Computed values

r²SCAN run on orthorhombic AgCu2PtO4 in Pnnm finished: mass per unit volume = 8.39 g cm⁻³, energy relative to competing phases = 47 meV atom⁻¹, cohesive energy per atom = 4.04 eV/atom, density of states at the Fermi level = 0.14 per eV per atom
r²SCAN run on tetragonal Li2TiN2(110) slab in I41/acd finished: specific surface energy = 1.15 J/m2
r²SCAN run on monoclinic Y2Be2SiO7 in P21 finished: formation energy = -3.41 eV/atom
r²SCAN+U run on Ni9Sc2O12 in C2/m finished: cell volume per atom = 9.8 Å3/atom
an optimally tuned hybrid (PBE-based) run on MgSi4C4O in R3m finished: excess of the minimum direct energy gap over Eg as predicted by the optimally tuned hybrid = 1.08 eV, SR exact-exchange weight from optimal tuning = 23.7 %, spread of the Wannier function used for tuning = 1.99 Å²
the study of a defect (r²SCAN, against HSE06's band edges) run on tetragonal Sr3Al2O5Te in P4/mmm, H_i finished: energy of formation of the defect with the Fermi energy at the gap centre, in the growth limit that favours it = 1.00 eV
HSE run on cubic Ba2RhNbO6 in Fm-3m finished: formation energy = -2.53 eV/atom
r²SCAN run on rhombohedral CdSnO3(10-14) slab in R3c (remark: may be polar) finished: specific surface energy = 1.49 J/m2
r²SCAN+U run on triclinic Mg13Mn17O48 in P-1 finished: mass per unit volume = 4.04 g cm⁻³, energy relative to competing phases = 154 meV atom⁻¹
r²SCAN run on orthorhombic Co7Ge2(010) slab in Cmcm, slab: large finished: Ead of F using r²SCAN = -0.74 eV
r²SCAN run on KMg3ScSb4O15 in P-3 finished: mass per unit volume = 5.02 g cm⁻³, energy relative to competing phases = 46 meV atom⁻¹, cohesive energy per atom = 4.80 eV/atom
HSE run on triclinic MnGa2AlO6 in P-1 finished: calculated energy band gap = 3.29 eV
HSE run on K2Mg[B6O7(OH)6]2·4H2O in P-1 finished: calculated smallest valence-to-conduction band separation at the same k-point = 7.47 eV
r²SCAN run on Ge2TeSe in R3m finished: formation energy = -0.09 eV/atom
r²SCAN run on triclinic Ag5Nb8O24 in P1 finished: cell volume per atom = 12.7 Å3/atom
HSE run on hexagonal Ba2Ge5Si3O18 in P-6 finished: calculated energy band gap = 5.28 eV